| Compound | Symmetry | Theory | E_f [eV per atom] |
|---|---|---|---|
| TlIn₂F₇ | Cmmm | r2SCAN+rVV10 | -2.69 |
| Sc5Pt9Si7 | P-6 | r2SCAN | -1.19 |
| strontium metaniobate | P3̄1m | r2SCAN | -3.10 |
| Ir₁₄Zn₁₄B | P3 | revTPSS | -0.12 |
| RbScF₄ | Ima2 | r2SCAN | -3.86 |
| Al6C3N2 | R-3m | HSE06 | -0.56 |
| Cu₄Sc₃GaO₈ | P6₃/mmc | r2SCAN | -2.29 |
| WPt₄ | I4/m | r2SCAN | -0.28 |